(10-10) NiRbBr3 surface (space group #194), thickness t = 6.3 Å
functional: PBEsol
remark: not the ground state
specific surface energy: 0.10 J/m^2

(010) Al3GaInSb5 surface (space group #8), thickness t = 8.8 Å
functional: PBEsol
specific surface energy: 0.57 J/m^2